Calculated properties

With r2SCAN+rVV10, we obtain for BaAsSe3 (space group Pna21) a principal EFG component Vzz at the Ba site of -4.80 ×10²¹ V/m², an asymmetry parameter η of the Ba EFG tensor of 0.35, a magnitude of the Ba quadrupole coupling constant of 27.4 MHz, a position of the highest-frequency peak in the barium NQR spectrum of 14.0 MHz, a principal EFG component Vzz at the As site of 8.10 ×10²¹ V/m² and an asymmetry parameter η of the As EFG tensor of 0.77.